DFT results

## K₂AuP [Cmcm, orthorhombic]
r2SCAN results
formation energy per atom: -0.6 eV/atom

## thortveitite-type Sc₂Ge₂O₇ [C2/m, monoclinic]
r²SCAN, averaged at 300 K, over all directions results
average effective mass of holes: 6.55 m_e

## HfZn₃ [P6₃/mmc, hexagonal]
r²SCAN+rVV10, from the optical spectrum results
free-carrier plasma energy: 4.61 eV

## AuScS₂ [R3̄m, rhombohedral]
r²SCAN, harmonic results
r2SCAN frequency of the lowest optical mode at Γ (negative values denote imaginary frequencies): 77 cm⁻¹
highest q = 0 phonon frequency from the analytic part of the r2SCAN dynamical matrix: 416 cm⁻¹
lowest r2SCAN vibrational frequency among modes that double the unit cell (negative for an imaginary mode): 20 cm⁻¹
frequency of the most unstable phonon mode from r2SCAN (negative, or 0 if all modes are stable): 0 cm⁻¹
maximum phonon wavenumber at the r2SCAN level: 429 cm⁻¹
mean phonon wavenumber at the r²SCAN level: 202 cm⁻¹